Computed values

amorphous Si3N4 with 4.3 NH2 and 4.3 NH per nm², carrying the product of N-H* + Mo(NtBu)2(NMe2)2 → N-Mo(NtBu)2(NMe2)* + HNMe2, H2 adsorbed, surface cell area 2.33 nm², p = 10 Pa by transition-state theory on rev-vdW-DF2//r²SCAN+rVV10 (remark: not checked against measurements; one patch of a glass that a learned potential made; the slab has a lower form) -> log10(equilibrium coverage) of the molecularly adsorbed species at 250 °C, as a fraction of sites and with reactions neglected -7.7
a-InGaO (In:Ga = 3:1), O atom (bonded to 3 In and 1 Ga at 1.87 to 2.21 Å), defect-free, melt-quenched sample 4 by r²SCAN with semicore states (remark: such values missed their lab check; a learned potential made the glass; the sign means little, as η is near 1) -> ¹⁷O quadrupolar coupling constant C_Q -2.68 MHz
amorphous In-Ga-Zn oxide (In:Ga:Zn = 10:1:1), O atom (bonded to 4 In; 3.05 Å from the defect) at an O vacancy holding one H (charge +1; as H on metal; the missing O was bonded to 3 In; nearest metals In at 2.0 Å, In at 2.3 Å, In at 2.4 Å, In at 3.1 Å and In at 3.6 Å) by HSE06 on r²SCAN geometries (remark: such values missed their lab check; a learned potential made the glass) -> ¹⁷O quadrupolar coupling constant C_Q 1.70 MHz
HfSiO4 (I41/amd), N on O's site next to a vacancy of O, charge +2, spin 1/2, about Cs symmetry, nucleus: O with 1 Si at 1.63 Å and 2 Hf at 2.13 to 2.28 Å, 2.9 Å from the atom with the most spin, mean of 2 alike by DD-PBE0 on HSE06 geometries -> ¹⁷O Fermi contact term -1.61 MHz, anisotropic part b of the ¹⁷O hyperfine interaction (A∥ = a_iso + 2b) -2.04 MHz, ¹⁷O quadrupole coupling constant -3.15 MHz, Voronoi spin population of the atom 0.010 electrons